DFT results

At the PBE0-D3(BJ)//ωB97X-D3(BJ) level, a gas-phase Al(CH$_3$)$_3$ + SiHCl → Al(SiHClCH$_3$)(CH$_3$)$_2$ insertion intermediate (off-pathway species, S = 0, with both reactant-side and product-side bonds) (remark: not checked against measurements) shows an enthalpy relative to the separated reactants at 298 K of -120.6 kJ mol⁻¹.